crystal  symmetry  case  method  Sn isomer shift δ (vs. CaSnO3 or SnO2) [mm/s]  Mössbauer quadrupole splitting of tin [mm/s]  Vzz(Sn) [×10²¹ V/m²]  Sn-site field-gradient asymmetry parameter
Ba5Ga2Sn  I4/mcm  119Sn Mössbauer spectrum  r²SCAN  1.91  -0.27  3.25  0.00